Simulation summary

Experimentally, Pt (Fm-3m) has a shear modulus of 64 GPa (approximate, depends on sample preparation), a Young's modulus of 170 GPa (fcc, 293 K), a C11 of 346.7 GPa (single crystal, 300 K) and a C12 of 250.7 GPa (single crystal, 300 K). Within PBEsol, Pt (space group Fm-3m) is found to have a density of states N(E) averaged over approximately E_F ± 0.2 eV of 1.768 states/eV per atom, a mean magnitude of the group velocity on the Fermi surface of 4.333 10⁵ m/s, a Hill shear modulus of 68.31 GPa, an isotropic Young's modulus in the Voigt–Reuss–Hill (VRH) scheme of 190.1 GPa, an elastic modulus C11 of 363.9 GPa and an elastic modulus C12 of 257.2 GPa.
ordered W₀.₂₅Mo₀.₇₅ (space group P4/mmm) was studied in PBE (remark: doubtful), where its density of states N(E) averaged over approximately E_F ± 0.2 eV equals 0.526 states/eV per atom.
Within AM05, NbAlCO (space group P3m1) (lattice parameters set to AlNbCN values) is found to have a density of states N(E) averaged over approximately E_F ± 0.2 eV of 0.188 states/eV per atom and a mean magnitude of the group velocity on the Fermi surface of 4.032 10⁵ m/s.
hcp Hf (+1.5% [0001]/[112̄0] shear strain) was studied in PBE+SOC, where its density of states N(E) averaged over approximately E_F ± 0.2 eV equals 0.803 states/eV per atom and its mean magnitude of the group velocity on the Fermi surface equals 3.744 10⁵ m/s.
Within LDA, CsCl-type AgLi (space group Pm3̄m) (ε_biax = +2% in the (110) plane, all other strains zero) is found to have a density of states N(E) averaged over approximately E_F ± 0.2 eV of 0.295 states/eV per atom, a mean magnitude of the group velocity on the Fermi surface of 10.06 10⁵ m/s, a Drude ħω_p (rms average over x, y and z) of 7.741 eV, an orientation-averaged ρλ product of 9.118 10⁻¹⁶ Ω m², a strain energy E_s of 3.811 meV atom⁻¹ and a mean in-plane stress σ_∥ (positive = tensile) of 2.317 GPa.
Within PBE, the nickel oxide Ni₃O (space group P6₃22) is found to have a density of states N(E) averaged over approximately E_F ± 0.2 eV of 1.305 states/eV per atom, a near-E_F spin polarization of -56.70 % and a largest atomic spin magnetic moment of 0.775 μ_B.
Within LDA (VWN), hcp Tl (at p = 0.5 GPa) is found to have a density of states N(E) averaged over approximately E_F ± 0.2 eV of 0.424 states/eV per atom and a mean magnitude of the group velocity on the Fermi surface of 11.06 10⁵ m/s.
Within LDA, the Pt-Ru compound PtRu₃ (space group P6̄m2) is found to have a density of states N(E) averaged over approximately E_F ± 0.2 eV of 0.806 states/eV per atom and a mean magnitude of the group velocity on the Fermi surface of 5.121 10⁵ m/s.
Within PBEsol+SOC, Os (space group P6₃/mmc) (-0.8% biaxial strain parallel to (0001)) is found to have a density of states N(E) averaged over approximately E_F ± 0.2 eV of 0.601 states/eV per atom and a mean magnitude of the group velocity on the Fermi surface of 7.699 10⁵ m/s.
Within PBEsol, the sodium zinc antimonide NaZnSb (space group P4/nmm) (+1% biaxial strain parallel to (001)) is found to have a density of states N(E) averaged over approximately E_F ± 0.2 eV of 0.120 states/eV per atom, a Drude ħω_p (rms average over x, y and z) of 1.855 eV, an intraband plasma frequency ω_p (E ∥ ab) of 2.231 eV, a c-axis unscreened plasma energy of 0.607 eV, an orientation-averaged ρλ product of 77.20 10⁻¹⁶ Ω m² and a ρλ perpendicular to the c-axis of 56.42 10⁻¹⁶ Ω m².
Within revPBE, rutile-type OsO₂ (+3% biaxial strain parallel to (001)) is found to have a density of states N(E) averaged over approximately E_F ± 0.2 eV of 0.679 states/eV per atom.
As measured, K (Im-3m) has a plasma energy of 3.94 eV (from optical plasma edge, core polarisation neglected), a plasma energy of 3.84 eV (300 K, extrapolated from infrared, Drude fit from infrared) and a plasma energy of 3.9 eV. Within PBEsol, hcp K (space group P63/mmc) is found to have a density of states N(E) averaged over approximately E_F ± 0.2 eV of 0.746 states/eV per atom, a mean magnitude of the group velocity on the Fermi surface of 7.899 10⁵ m/s, a Drude ħω_p (rms average over x, y and z) of 4.233 eV, an intraband plasma frequency ω_p (E ∥ ab) of 4.240 eV, a c-axis unscreened plasma energy of 4.220 eV and an orientation-averaged ρλ product of 21.68 10⁻¹⁶ Ω m².